Q: What does r2SCAN+rVV10 with HSE06 band edges give for an Ag dopant on an Al site in ordered In$_{0.75}$Al$_{0.25}$As (P-43m, #215) (atomically ordered alloy) (remark: such peaks were too low in GaN)?
A: The emission maximum assuming radiative hole capture by a center of charge -2 is 0.46 eV.

Q: What does r2SCAN+rVV10 with HSE06 band edges give for an Au dopant on an Al site in ordered AlSb$_{0.75}$As$_{0.25}$ (P-43m, #215) (atomically ordered alloy) (remark: such peaks were too low in GaN)?
A: The vertical emission energy for radiative electron capture by the 0 state is 0.75 eV.